Calculated properties

zinc-blende gallium phosphide in #216 was studied in DFT-PBEsol, where its electron effective mass equals 0.32 electron masses. Experimentally, it has an electron mass of 0.35 m_e (zincblende, X minimum).